First-principles data

rutile iridium dioxide, uniaxial [100] strain of +2% by vdW-DF-cx → lowest zone-center optical phonon frequency (negative if imaginary) 155.8 1/cm
tetragonal InSc2Hf [P4/mmm, no. 123] by r²SCAN+SOC → heat of formation -0.29 eV per atom
cubic Ba2RuAlO6 [Fm-3m, no. 225] by r²SCAN+SOC (remark: not the ground state) → calculated energy band gap 0.57 eV
beta-elemental tin, (100) in-plane biaxial strain of +1.6% by LDA (remark: without LO-TO splitting) → ω_max(Γ) 129 1/cm; vs experiment: Sn (β-Sn, I41/amd): highest zone-centre phonon 126.6 cm⁻¹ (Γ5 mode, zero-pressure value of fit to pressure data, Raman spectroscopy)
hexagonal LaPdSi [P-6m2, no. 187] by PET-MAD-S 1.6 (machine-learned potential) → elastic modulus C44 30.99 GPa, Poisson's ratio (Hill) 0.353, polycrystalline P-wave velocity 4.164 km/s, transverse elastic wave velocity in the polycrystal 1.985 km/s, θD from the mean sound velocity 236.2 K
BeCd3S2Te2 [Fmm2] by PET-OMAD-S (machine-learned potential) → heat of formation -0.50 eV per atom
monoclinic SbOCl2Br [C2/m, no. 12] by rVV10 → lowest zone-center optical phonon frequency (negative if imaginary) 34.97 1/cm
orthorhombic TiNbAl4 [Amm2, no. 38] by SevenNet-l3i5 (machine-learned potential) → isotropic shear modulus μ (Hill approximation) 41.78 GPa, VRH-averaged elastic modulus E 112.4 GPa, Poisson's ratio (Hill) 0.346, polycrystalline P-wave velocity 6.441 km/s, transverse elastic wave velocity in the polycrystal 3.128 km/s, θD from the mean sound velocity 414.2 K